Simulation summary

Al2Co [P4/mmm], neutral cobalt monovacancy, 24-atom cell, Al-rich by PBEsol → E_f 0.79 eV
TlBr [P63/mmc], Zn substituting for Tl, 1 in 18 by HSE06 (remark: doubtful: it includes the strain energy of another functional's geometry) → substitution energy E_sub 1.65 eV
MoTa3Si2C6 [P3m1] by MGGAC → density of electronic states g(E) within roughly 0.4 eV on either side of the Fermi level 0.366 states/eV per atom
PdZr6Te2 [P31m], neutral zirconium monovacancy (12-fold site), 27-atom cell, from the pure elements by MACE-MPA-0 (machine-learned potential) → E_f 1.46 eV
LiCs2Sb [Cmcm] by HSE06 → ΔHf -0.54 eV/atom
Zn3Y, (001) slab, about 10 Å thick by TM → density of electronic states g(E) within roughly 0.2 eV on either side of the Fermi level 0.664 states/eV per atom
GeSnSiC3 [P1] by HSE06 → computed band-gap energy 0.64 eV
Al2PbSrO6 [Fm-3m] by r2SCAN-L (remark: doubtful: the cell and its end members may not have kept one structure) → ΔE_mix vs. Pm-3m SrAlO3 and Pm-3m PbAlO3 -5.998 meV per atom
ordered Sn0.0625Ge0.1875Si0.75 [P1], neutral germanium monovacancy (site 1 of 3), 48-atom cell by PBEsol → mean outward displacement of first-shell atoms from the defect site -0.386 Å, greatest distance moved by any host atom 0.651 Å
AuYSi [P-6m2] by SevenNet-0 (machine-learned potential) → C44 22.36 GPa, Poisson's ratio νH in the Hill approximation 0.397, longitudinal wave velocity of the polycrystalline aggregate 3.920 km s⁻¹, transverse sound velocity vt of the polycrystalline aggregate 1.623 km s⁻¹, ΘD (elastic) 198.2 K
Co3FeGe [Cmcm], (0 0 1) facet, 4.0 Å film by PET-OMat-S (machine-learned potential) → surface energy σ 1.75 J/m2
Sn2VO6 [C2/m] by evGW0@r2SCAN → computed band-gap energy 2.28 eV
CoTa2 [I4/mcm], (1 0 0) facet, 9.1 Å film by HSE06 → density of electronic states g(E) within roughly 0.2 eV on either side of the Fermi level 0.714 states/eV per atom
CaCsHF2 [P4/mmm], rubidium at the cesium position, 1 in 8 by PBEsol → computed maximum bandgap in the neighbourhood of the Fermi energy 4.120 eV, computed energy gap between occupied and unoccupied states 4.120 eV
Pb3RuO6 [Cmc21], neutral hydrogen in an interstitial position, 40-atom cell by LDA → M_tot per cell 7 μ_B, largest on-site spin moment 0.934 μ_B
U2PN2 [P-3m1], (11-20) facet, 7.5 Å film by PBEsol → density of electronic states g(E) within roughly 0.2 eV on either side of the Fermi level 1.702 states/eV per atom, electron spin polarization in an energy window around EF 68.70 %
Ca2RhAu3Ga4 [P-4m2], neutral Rh-on-Au antisite (5-fold site), 30-atom cell, from the pure elements by BEEF-vdW (remark: doubtful: it includes the strain energy of another functional's geometry) → E_f -0.58 eV
Hg5MgSeTe5 [Cm] by PBEsol → VRH shear modulus G 13.54 GPa, aggregate Young's modulus Y (VRH) 36.67 GPa, Poisson's ratio νH in the Hill approximation 0.354
BN [F-43m] by mTASK → computed maximum bandgap in the neighbourhood of the Fermi energy 5.591 eV, computed energy gap between occupied and unoccupied states 5.591 eV; vs observed: band gap 6.2 eV (zincblende, 298 K)
iron monosilicide [Pm-3m] by LDA → density of electronic states g(E) within roughly 0.4 eV on either side of the Fermi level 0.493 states/eV per atom
ZnIr2Sn2 [P-3m1] by PET-MAD-S 1.6 (machine-learned potential) → VRH shear modulus G 48.68 GPa, aggregate Young's modulus Y (VRH) 131.3 GPa, C11 191.8 GPa, C12 116.2 GPa, C13 115.8 GPa, C33 223.5 GPa
Al2NiIr2MnHf2 [P-4m2] by vdW-DF3-opt1 → density of electronic states g(E) within roughly 0.4 eV on either side of the Fermi level 0.544 states/eV per atom
Ti5CN4 [I4/mmm], (110) surface, 6.3 Å film by r2SCAN+rVV10 → surface energy σ 1.81 J/m2
ZrCuP2 [P4/nmm] by PET-OMAD-S (machine-learned potential) (remark: without LO-TO splitting) → maximum zone-center phonon frequency (no LO-TO splitting) 333 cm-1
Hg2La, (11-20) slab, about 8 Å thick, with Ga for the outermost Hg by PBEsol → vacuum work function 3.83 eV
Sc5S7 [C2/m], neutral sulfur monovacancy (site 2 of 4), 36-atom cell, Sc-rich by HSE06 (remark: doubtful: it includes the strain energy of another functional's geometry) → E_f 0.69 eV
AlRh2Ta [P4/mmm], (1 1 0) facet, 10.2 Å film by r2SCAN → vacuum work function 4.68 eV
In3Pt2 [P-3m1], gallium at the platinum position, 1 in 12 by SevenNet-l3i5 (machine-learned potential) → substitution energy E_sub 1.50 eV
Al2ZnHf [P4/mmm], cadmium at the zinc position, 1 in 8 by WC → density of electronic states g(E) within roughly 0.4 eV on either side of the Fermi level 0.264 states/eV per atom
PdMg4Ba [Pmma], neutral barium monovacancy, 24-atom cell by r2SCAN → mean outward displacement of first-shell atoms from the defect site -0.052 Å, greatest distance moved by any host atom 0.202 Å
distrontium diphosphate [C2/m] by N12 (remark: doubtful) → hole eff. mass (directional harmonic avg.) 3.002 m0
Pd2B [Pnnm], zinc at the palladium position, 1 in 16 by optB88-vdW (remark: doubtful: it includes the strain energy of another functional's geometry) → substitution energy E_sub 1.00 eV